Calculations on tetragonal Ni5Al2Ge in I4/mmm with DFT (r2SCAN) yield a real part of the dielectric function at 633 nm of -7.3 and a dielectric loss factor ε″ at 633 nm wavelength of 18. With DFT (r2SCAN), we obtain for CoNi2ZnN in P4/mmm a real part of the dielectric function at 633 nm of 2.0 and a dielectric loss factor ε″ at 633 nm wavelength of 13. Calculations on CaRhSn in P4/nmm with DFT (r2SCAN) yield a real part of the dielectric function at 633 nm of -0.73 and a dielectric loss factor ε″ at 633 nm wavelength of 17. With DFT (r2SCAN), we obtain for tetragonal TiPdPtCu in I-4m2 a real part of the dielectric function at 633 nm of 7.1 and a dielectric loss factor ε″ at 633 nm wavelength of 29. Calculations on ScCu2Au in Pmmn with DFT (r2SCAN) yield a real part of the dielectric function at 633 nm of 1.2 and a dielectric loss factor ε″ at 633 nm wavelength of 13. With DFT (r2SCAN), we obtain for orthorhombic Ca2RhPdZn in Imm2 a real part of the dielectric function at 633 nm of -1.6 and a dielectric loss factor ε″ at 633 nm wavelength of 12. Calculations on tetragonal Ba2Pd4AuIn3 in P-4m2 with DFT (r2SCAN) yield a real part of the dielectric function at 633 nm of -8.4 and a dielectric loss factor ε″ at 633 nm wavelength of 12. Calculations on tetragonal LaHfTaIr2 in I-4m2 with DFT (r2SCAN) yield a real part of the dielectric function at 633 nm of 3.2 and a dielectric loss factor ε″ at 633 nm wavelength of 22.